Computed values

| Crystal | Space group | Case | Theory | Remark | Result |
|---|---|---|---|---|---|
| V-Pt-Ga compound V2Pt9Ga | P4/mmm | point defect Ni_Pt (site 1 of 4), 5.56% Ni | WC | - | electronic DOS in a window of about ±0.4 eV centered on the Fermi energy 0.852 states/eV per atom; spin polarisation near the Fermi level 50.61 %; net spin magnetic moment per cell 4.16 Bohr magnetons; largest local magnetic moment (spin contribution) 1.272 Bohr magnetons |
| scandium cobalt arsenide Sc5Co2As | Fmmm | neutral point defect V_Sc (9-fold site), 32-atom cell, from the pure elements | MACE-MPA-0 (machine-learned potential) | - | energy of formation 1.8 eV |
| KTlS3 | Cc | N substituting for S (next to 2 S), 1 in 18 | HLE17 | - | net spin magnetic moment per cell 1.004 Bohr magnetons; largest local magnetic moment (spin contribution) 0.482 Bohr magnetons |
| infinite-layer SrCuO2 | - | point defect Sb_Cu, 25% Sb | r²SCAN | doubtful: the average over energy may be far from the value at the Fermi level itself, and can even change the other way | electronic DOS in a window of about ±0.4 eV centered on the Fermi energy 0.162 states/eV per atom |